Calculated properties

r²SCAN shifted to the HSE06 gap predicts that monoclinic BaMo2TeO9 has a long-wavelength refractive index of 2.17, a high-frequency dielectric constant ε∞ of 4.71, a real refractive index (589 nm) of 2.25, a long-wavelength birefringence of 0.118, a birefringence at 589 nm of 0.140 and a νd of 21. Measurements on it find a size of the birefringence of 1.93 (β, monoclinic, single crystal, at 499654 nm, n_y - n_x (dielectric axes), at 0.6 THz, terahertz time-domain spectroscopy).
r2SCAN meta-GGA predicts that HfRh2 in Cmmm has a L* value of 77, an a* (CIELAB colour) of 0.00, a yellowness (b*) of 2 and a chroma (C*ab) of 2.
r2SCAN meta-GGA gives monoclinic NbPd4In in C2/m, No. 12 a single-crystal elastic constant C44 of 78.6 GPa, a single-crystal elastic constant C55 of 55.6 GPa, a single-crystal elastic constant C66 of 53.9 GPa, a single-crystal elastic constant C15 of -15.8 GPa, a single-crystal elastic constant C25 of -17.3 GPa and a single-crystal elastic constant C35 of 24.9 GPa.
r²SCAN+rVV10 shifted to the HSE06 gap predicts that Ca12Bi4PN3 in Im-3m has a long-wavelength refractive index of 3.14, a high-frequency dielectric constant ε∞ of 9.83, a real refractive index (589 nm) of 3.49, an optical absorption edge at 1 μm⁻¹ (direct transitions only) of 0.95 eV, a calculated optical absorption onset relative to Eg of 0.03 eV and an optical absorption edge at 10 μm⁻¹ (direct transitions only) of 1.90 eV.
r²SCAN+rVV10 gives hexagonal La6FeTe2 in P-62m, No. 189 a mean La Bader volume of 29.0 Å3, a mean Fe Bader volume of 27.4 Å3 and a mean Te Bader volume of 37.8 Å3.
r2SCAN meta-GGA gives the 121Sb Mössbauer resonance in tetragonal La2Ni4SbAs3 in P-4m2, No. 115 a Sb Mössbauer shift δ (w.r.t. InSb) of 0.47 mm/s, a nuclear quadrupole coupling constant of antimony of 9.43 mm/s, a Vzz at the Sb nucleus of -21.5 ×10²¹ V/m² and a (Vxx − Vyy)/Vzz at the Sb site of 0.00.
r2SCAN meta-GGA gives monoclinic Na2NpSnO6 in P2_1/c, No. 14 a Np spin moment magnitude (with SOC) of 0.94 μB.
r²SCAN+rVV10 gives monoclinic C17H12O5 in P2_1, No. 4 a me* of 10.00 m_0.
r²SCAN+U+rVV10 predicts that AgFe2Cl8 in C2/m has a ΔEf of -0.83 eV per atom.
r2SCAN meta-GGA predicts that tetragonal RbLi2F3 in I4/mmm, No. 139 has a single-crystal elastic constant C11 of 83.8 GPa, a single-crystal elastic constant C12 of 75.2 GPa, a single-crystal elastic constant C13 of 16.2 GPa, a single-crystal elastic constant C33 of 95.4 GPa, a single-crystal elastic constant C44 of 20.9 GPa and a single-crystal elastic constant C66 of 71.5 GPa.
r2SCAN meta-GGA predicts that FePd3 in Pmmn has a density of states at the Fermi level of 0.42 per eV per atom.
r2SCAN meta-GGA gives trigonal BaMgAg2Zn2 in P-3m1, No. 164 an average net Bader charge per Ba atom of 1.25 e, an average net Bader charge per Mg atom of 1.53 e, an average net Bader charge per Ag atom of -1.02 e and an average net Bader charge per Zn atom of -0.37 e.
r2SCAN meta-GGA predicts that tetragonal Pd2PtGe in P4/mmm, No. 123 has a volume-normalized absorption cross section of a small nanosphere in water (400–700 nm) of 8.5 μm²/μm³ and a volume-normalized absorption cross section of a small nanosphere in water (700–1350 nm) of 2.1 μm²/μm³.
r2SCAN meta-GGA predicts that rhombohedral ZnMnSeS in R3m, No. 160 has a formation energy relative to the convex hull of 18 meV per atom, a cohesive energy per atom of 3.51 eV per atom and a ρ of 4.33 g/cm³.
r2SCAN meta-GGA gives cubic CaRh2O4 in Fd-3m, No. 227 a bulk modulus divided by modulus of rigidity of 5.84, a vl of 6.03 km/s, a sound velocity vT (shear mode) of 2.25 km/s, a vm of 2.56 km/s, a Debye temperature of 328 K and a minimal lattice thermal conductivity (k_min) of 1.1 W m-1 K-1.
r2SCAN meta-GGA gives Sc4HfRu5 in P4/mmm a mean Sc Bader volume of 10.0 Å3, a mean Hf Bader volume of 12.7 Å3 and a mean Ru Bader volume of 22.2 Å3.